Simulation summary

TaPbF₇ [P2₁/m]
functional: PBE0, of the electrons alone, at long wavelengths
optical birefringence: 0.033
refractive index (RI): 1.630

barium lutetium tantalate [Fm3̄m]
functional: r²SCAN0, of the electrons alone, at long wavelengths
optical birefringence: 0.000
refractive index (RI): 1.981